Computed values

Formula; Symmetry; Method; States at the Fermi level per eV per atom of its element (Rh 4d); States at the Fermi level per eV per atom of its element (Ga 4s); States at the Fermi level per eV per atom of its element (Ga 4p)
Mg5Rh6Ga; Immm; r2SCAN meta-GGA; 0.51; 0.061; 0.37